When a sheet of GeBi2Te4 is calculated with SCAN (remark: doubtful), the electron affinity χ is 4.33 eV.
When a two-dimensional (2D) nanosheet of CrSBr (uniaxial ΔL/L0 = -1.2% along the in-plane direction orthogonal to a shortest lattice vector) is calculated with DFT (r2SCAN), the electron affinity χ is 5.49 eV.
When a two-dimensional (2D) nanosheet of ScSbSe3 is calculated with DFT-PBE (remark: doubtful), the electron affinity χ is 5.11 eV.
We ran hybrid DFT (HSE06) on a sheet of ZrSSe (remark: doubtful) and found that its electron affinity χ is 4.87 eV.
When a two-dimensional (2D) nanosheet of ordered WSe1.5S0.5 (uniaxial strain εxx = +2%, x ∥ shortest lattice vector) is calculated with WC, the electron affinity χ is 3.90 eV.
When a two-dimensional (2D) nanosheet of CdMnCl4 is calculated with DFT (r2SCAN), the electron affinity χ is 3.71 eV.
We ran LAK on a two-dimensional (2D) nanosheet of InSbSeTe2 (biaxial in-plane strain ε = -1%) (remark: doubtful) and found that its electron affinity χ is 4.71 eV.
When a two-dimensional (2D) nanosheet of BiSbSe3 is calculated with DFT (r2SCAN) (remark: doubtful), the electron affinity χ is 4.93 eV.
We ran revPBE on a two-dimensional (2D) nanosheet of BiSbSTe2 (biaxial in-plane strain ε = -1%) and found that its electron affinity χ is 4.16 eV.
We ran HSE06@PBE on a two-dimensional (2D) nanosheet of WS2 (uniaxial ΔL/L0 = +0.8% along the in-plane direction orthogonal to a shortest lattice vector) and found that its electron affinity χ is 3.62 eV.
We ran PBE+D3 on a sheet of BiSbTe3 (+3% biaxial strain in its plane) and found that its electron affinity χ is 4.86 eV.
We ran DFT-PBE on a two-dimensional (2D) nanosheet of SbScSe2Te (remark: doubtful) and found that its electron affinity χ is 4.14 eV.
When a two-dimensional (2D) nanosheet of BiSbIBr5 (biaxial in-plane strain ε = +1.5%) is calculated with DFT-PBE (remark: doubtful), the electron affinity χ is 4.41 eV.
When a two-dimensional (2D) nanosheet of Cu2MnBr6 (biaxial in-plane strain ε = +0.75%) is calculated with DFT-PBE, the electron affinity χ is 5.94 eV.
When a sheet of Bi2InSbTe6 (+1% biaxial strain in its plane) is calculated with optB88-vdW (remark: doubtful), the electron affinity χ is 4.70 eV.
We ran LAK on a sheet of MoWS4 (+4.5% uniaxial strain in its plane, at right angles to a shortest lattice vector) and found that its electron affinity χ is 4.48 eV.